Computed values

Calculations on Ag2HgZnF4 (I-42m) with r²SCAN, of the electrons alone, at long wavelengths yield an optical index n of 2.030 and a birefringence of 0.081.